[LDA] VSnSe4 (C2/m), freestanding sheet, number of layers: 1: work function φ = 5.6 eV
[r²SCAN] YSc5N6 (Cmmm): length of lattice vector a = 4.591 Å, b-axis length = 13.72 Å, lattice constant c = 4.590 Å, density = 4.567 g cm⁻³, mean NN distance = 2.243 Å, shortest interatomic distance = 2.184 Å